First-principles data

r²SCAN+rVV10 run on monoclinic Sr4RhI3 (strontium rhodium iodide) in No. 13 finished: ΔH_f = -1.16 eV/atom
r²SCAN shifted to the HSE06 gap run on tetragonal Zn3Al2Cr12Se24 (zinc aluminum chromium selenide) in No. 119 finished: refractive index at 589 nm (E ⊥ c) = 3.71, index of refraction along c at a wavelength of 589 nm = 3.63
DFT (r2SCAN) run on rhombohedral Ba6Lu2Mo3O18 (barium lutetium molybdenum oxide) in No. 166 finished: shortest Mo–O bond length = 1.82 Å, shortest Lu–O bond length = 2.13 Å, shortest Ba–O bond length = 2.75 Å
DFT (r2SCAN) run on tetragonal CaHfNi4Si4 (calcium hafnium nickel silicide) in No. 123 finished: Ca 3d PDOS at E_F (states/eV/Ca atom) = 0.37, Hf 5d PDOS at E_F (states/eV/Hf atom) = 0.58, Ni 3d PDOS at E_F (states/eV/Ni atom) = 0.60, Si 3p PDOS at E_F (states/eV/Si atom) = 0.31
r²SCAN shifted to the HSE06 gap run on monoclinic CmB3O6 in No. 15 finished: long-wavelength refractive index = 1.73, ε_∞ = 3.01, refractive index n (λ = 589 nm) = 1.75, static electronic birefringence = 0.066, 589 nm birefringence = 0.069, Abbe number = 82
r²SCAN+rVV10 run on Sr3AlO in Pm-3m finished: shear modulus of elasticity = 30.6 GPa, E = 74.7 GPa, ν = 0.22, theoretical density = 3.72 g/cc, K = 44.6 GPa, universal anisotropic index = 0.22
DFT (r2SCAN) run on orthorhombic intermetallic Sc4IrGa3 in No. 25 finished: ΔH_f = -0.76 eV/atom
DFT (r2SCAN) run on tetragonal intermetallic Zr4MnCu3 in No. 123 finished: magnetic moment = 0.05 μB per atom
DFT (r2SCAN) run on MoCrNiIr in Pmmm finished: spectral reflectance R(λ) at 450 nm = 67 %, spectral reflectance R(λ) at 550 nm = 66 %, spectral reflectance R(λ) at 633 nm = 66 %, spectral reflectance R(λ) at 650 nm = 66 %
DFT (r2SCAN) run on orthorhombic Hf2ZrSi (hafnium zirconium silicide) in No. 63 finished: ΔH_f = -0.54 eV/atom
DFT (r2SCAN) run on orthorhombic intermetallic Sc2PtCuAl4 in No. 38 finished: V_zz(Cu) = 2.79 ×10²¹ V/m², electric field gradient asymmetry η at the copper nucleus = 0.30, magnitude of e²qQ/h at the Cu site = 14.8 MHz, highest zero-field quadrupole resonance frequency of the Cu nuclei = 7.53 MHz
DFT (r2SCAN) run on monoclinic Tl2CuAsO4 in No. 4 finished: mean atomic volume = 17.7 Å³ per atom
DFT (r2SCAN) run on CuAgIn4 in I4/mcm finished: ε″ (interband, 0.5 eV) = 112, ε″ (interband, 0.75 eV) = 56, ε″ (interband, 1 eV) = 49, ε″ (interband, 1.25 eV) = 49, ε″ (interband, 1.5 eV) = 44, ε″ (interband, 2 eV) = 25
hybrid DFT (HSE06) run on orthorhombic NaAg3O2 (sodium silver oxide) in No. 72 finished: calculated lowest direct bandgap = 1.78 eV, calculated E_g^SOC = 1.75 eV
DFT (r2SCAN) run on hexagonal Zr5Ge3O in No. 193 finished: shear modulus of elasticity = 93.2 GPa, E = 232 GPa, ν = 0.24, theoretical density = 7.35 g/cc, K = 151 GPa, universal anisotropic index = 0.04
r²SCAN shifted to the HSE06 gap run on CuMg4Al9Si9O36 in P2 finished: direct optical absorption onset E_onset at 1 μm⁻¹ = 6.36 eV, calculated absorption onset relative to the band gap = 2.01 eV, direct optical absorption onset E_onset at 10 μm⁻¹ = 8.59 eV, α at 589 nm (direct transitions only) = 0.00 per μm, theoretical maximum power conversion efficiency of a 0.5 μm thick solar cell from direct absorption = 0.0 %